{"formula": "Mg2Y3Al", "sg": "P-3m1", "xc": "PBEsol", "lowest optical phonon frequency at Γ (imaginary shown as negative) [cm^-1]": 93.75}
{"formula": "IrSbTe", "sg": "P213", "case": "biaxially strained by +2% in the (111) plane, cell otherwise fixed", "xc": "HSE06", "average nearest-neighbour interatomic distance [Å]": 2.677, "shortest Ir–neighbor distance in the first coordination shell [Å]": 2.663, "distance from Ir to its farthest first-shell neighbor [Å]": 2.718}
{"formula": "Co3NiSi8", "sg": "Cmmm", "xc": "SevenNet-0 (machine-learned potential)", "formation energy [eV per atom]": -0.5}
{"formula": "Ca2AuO2I", "sg": "R-3m", "case": "-0.75% biaxial strain in the (10-10) plane", "xc": "LDA", "E(ε) − E(0) [meV atom⁻¹]": 0.849, "average in-plane normal stress (+ tensile, − compressive) [GPa]": -0.857}
{"formula": "NbTaI6Br2", "sg": "C2", "case": "uniaxially strained by +1.5% along [010]", "xc": "HSE06+D3", "distance from I to its farthest first-shell neighbor [Å]": 2.936, "mean lateral strain ε_lat [%]": -0.179}
{"formula": "CSi5", "sg": "C222", "case": "biaxially strained by +4.5% in the (010) plane, cell otherwise fixed", "xc": "r²SCAN", "E(ε) − E(0) [meV atom⁻¹]": 54.29, "average in-plane normal stress (+ tensile, − compressive) [GPa]": 10.79}
{"formula": "Al2Zn2N2SO", "sg": "Pm", "xc": "SevenNet-l3i5 (machine-learned potential)", "bulk modulus B [GPa]": 113}
{"formula": "Ga4CoPtSc2", "sg": "Amm2", "xc": "AM05", "calculated band gap [eV]": 0.0}